Be17Nb2 in R-3m, (0001)-oriented surface by r2SCAN -> specific surface energy 2.58 J/m^2
CuTe3Y4 in Cmmm by r2SCAN+rVV10 -> bulk modulus K 63 GPa
Ca3GaN3 in P63/m by r2SCAN+rVV10 -> magnetization M 0.00 μB/atom
Al4Co2Mn in R-3m by r2SCAN -> bulk modulus K 145 GPa
Al2InN3 in Cmc21 by HSE06 -> calculated energy gap 3.51 eV
GeRb3Te3 in C2/c, (31-1)-oriented surface by r2SCAN+rVV10 (remark: may be polar) -> specific surface energy 0.36 J/m^2
Ba3BiO6 in P21/c by r2SCAN (remark: with most of the surface rearranged) -> elongation of the crystal's equilibrium form 1.31, flatness of the Wulff polyhedron 1.04, area fraction of the dominant facet family in the Wulff shape 29 %, area-weighted mean surface energy from the Wulff construction 0.331 J/m^2, formation energy of a 5 nm nanoparticle -2.082 eV/atom, equilibrium crystal shape (ECS) sphericity Ψ 0.89
As3Ge2Mg2P in C2 by RPBE (remark: −0.09 eV on another face) -> H adsorption energy (RPBE) -0.42 eV
Bi15Mg32NbO72 in P3 by r2SCAN -> enthalpy of formation -2.10 eV/atom
F3V in R-3c, (10-14)-oriented surface by r2SCAN+rVV10 -> semilocal EA 6.63 eV, ionization energy (IE) calculated with a semilocal XC functional 7.17 eV
NaPd2S3 in P-3m1 by r2SCAN -> theoretical density 4.50 g/cc, energy above the lowest-energy combination of other phases 25 meV atom⁻¹, cohesive energy 3.66 eV/atom
MnPtBe2 in Fm-3m, neutral Mn vacancy, Mn-rich by r2SCAN -> formation energy 0.22 eV
Ba3Au2 in R-3 by r2SCAN+rVV10 (remark: the magnetic order is undecided) -> magnetization M 0.04 μB/atom
half-Heusler BiNiY in F-43m by r2SCAN+rVV10 -> magnetization M 0.00 μB/atom
Br6Li2Re in R-3 by r2SCAN+rVV10 -> energy barrier for interlayer sliding 1.26 meV/Å^2, energy barrier for interlayer sliding at the more resistant gap if two exist 1.26 meV/Å^2
Dy4Zr3SnO14 in R-3m by r2SCAN -> theoretical density 7.34 g/cc, energy above the lowest-energy combination of other phases 45 meV atom⁻¹
Mo3Nb4Ti in R-3m by r2SCAN (remark: 62% if the elements aren't told apart) -> area fraction of the dominant facet family in the Wulff shape 32 %
La4Ir6O19 in I23, no spin by r2SCAN -> theoretical density 8.95 g/cc, cohesive energy 5.77 eV/atom, density of states at the Fermi energy 0.567 per eV per atom
BMn5Pd15 in P4/mmm by r2SCAN -> enthalpy of formation -0.36 eV/atom
C3OScZr3 in Amm2, slab: large by r2SCAN -> ΔE_H* (r2SCAN) -0.36 eV
CuIrF6 in R-3 by r2SCAN+rVV10 -> average volume per atom 11.7 A^3/atom
In2Si2O7 in C2/m by r2SCAN -> electronic part of the relative permittivity at the r²SCAN level 3.22
GeMnTe3 in R-3 by r2SCAN+rVV10 -> enthalpy of formation -0.27 eV/atom
F6InSc in R-3 by r2SCAN -> bulk modulus K 13 GPa